PBEsol on rescaled r²SCAN geometries gives the V_Nb–B complex in NbSi2 (niobium disilicide) [P6_222, hexagonal] (remark: not checked against measurements) a log10 of the vacancy concentration per host atom required to trap 50% of the B at 100 °C of -7.3, a log10 of the vacancy concentration per host atom required to trap 50% of the B at 400 °C of -4.5 and a log10 of the vacancy concentration per host atom required to trap 50% of the B at 800 °C of -3.2. r²SCAN predicts that the V_Ir–B complex in IrO2 (iridium oxide) [P4_2/mnm, tetragonal] (remark: not checked against measurements) has a log10 of the vacancy concentration per host atom required to trap 50% of the B at 100 °C of -65.3, a log10 of the vacancy concentration per host atom required to trap 50% of the B at 400 °C of -36.5 and a log10 of the vacancy concentration per host atom required to trap 50% of the B at 800 °C of -23.2. RPBE on rescaled r²SCAN geometries predicts that the V_Zr–B complex in ZrC (zirconium carbide) [Fm-3m, cubic] (remark: not checked against measurements; the lone vacancy reconstructs, with host C displaced off the lattice sites) has a log10 of the vacancy concentration per host atom required to trap 50% of the B at 100 °C of -48.5, a log10 of the vacancy concentration per host atom required to trap 50% of the B at 400 °C of -27.1 and a log10 of the vacancy concentration per host atom required to trap 50% of the B at 800 °C of -17.1.